Simulation summary

When a surface Ti atom (bonded to H and 8 Si, and to C of the adsorbate; level with the adsorbate-free surface's top heavy atom) beside intact adsorbed Ta(NtBu)(NEt2)3 on clean (001) face of TiSi$_2$ in the C54 structure (adsorbed at an areal density of 0.64/nm²) is calculated with RPBE ΔSCF on r2SCAN+rVV10 geometries (remark: its lab check passed, but had no case like this; the thin slab distorts; the surface is metastable, as it has a lower form; partly dissociated, with a bond stretched by over 18%; at best metastable, as a reacted form is lower; a bond of the surface opens), the core-level Ti 2p3/2 binding-energy shift (relative to the substrate's own line) is 0.35 eV.